Calculated properties

With the RPA on a second structure type (on r2SCAN's orbitals), we obtain for wurtzite AgBr (P63mc) (type: rock salt) a RPA relative energy of the rock-salt structure of -40 meV/atom.